Compound & Symmetry & System & Functional & Remark & Result & experiment \\
\hline
HgLa$_2$Pd$_4$Zn$_3$ & No. 21 & - & r²SCAN & - & theoretical energy gap 0.00 eV & - \\
BaCo$_2$O$_8$P$_2$ & No. 147 & - & EV93 & - & largest atomic spin magnetic moment 2.618 μB & - \\
Ti4CoZn3 & P4/mmm & (110) surface, 4.3 Å film & r²SCAN & - & total magnetic moment per atom 0.49 μB per atom & - \\
Mg6CrNiO8 & P4/mmm & neutral Mg vacancy (site 2 of 3), 32-atom cell, from the pure elements & r²SCAN & doubtful & formation enthalpy 2.52 eV & - \\
VCl3 & P-31m & sheet, 1 layer & HSE06+D3 & - & total magnetic moment per atom 0.50 μB per atom & - \\
CsS$_3$Sn(110) surface & No. 2 & film thickness 7.2 Å & HISS & - & theoretical energy gap 3.62 eV & bulk CsS3Sn (triclinic, P-1): band gap = 2.44 eV \\
Li$_3$Na$_3$NiO$_6$Zn$_2$ & No. 157 & - & r2SCAN+rVV10 & - & total magnetic moment per atom 0.13 μB per atom & - \\
Ti5Mo3 & P4/mmm & (110) surface, 4.5 Å film & r²SCAN & - & surface energy per unit area 2.16 J/m^2 & - \\